Compound & Method & Remark & log₁₀(k$_1$/s⁻¹), forward step, per site with θ = 1 for each adsorbed reactant, T = 200 °C & log₁₀(k$_1$/s⁻¹), forward step, per site with θ = 1 for each adsorbed reactant, T = 300 °C & log₁₀(k$_1$/s⁻¹), forward step, per site with θ = 1 for each adsorbed reactant, T = 400 °C & 300 °C reverse rate constant per site at unit coverages, log10(k/s⁻¹) \\
\hline
CH$_3$C(CH$_3$)N* + O* → CH$_3$C(CH$_2$)N* + OH* on Mo(110) & harmonic transition-state theory on optB88-vdW//rev-vdW-DF2 & the same calculation in rev-vdW-DF2 missed its lab check on barriers & -0.8 & 1.5 & 3.2 & 6.7 \\